First-principles data

| formula | case | theory | remark | initial-state part of the Ru 3d5/2 shift (relative to Ru bonded to 10 C in gaseous RuCp2, after adding the adsorbate-free surface's work function) [eV] |
|---|---|---|---|---|
| clean RuAl(110) | Ru atom (bonded to 10 C) of intact adsorbed RuCp2, adsorbed at an areal density of 1.00/nm² | r²SCAN ΔSCF on r²SCAN+rVV10 geometries | not checked against measurements; at best metastable, as a reacted form is lower; less sure for a transition metal in a compound | 1.44 |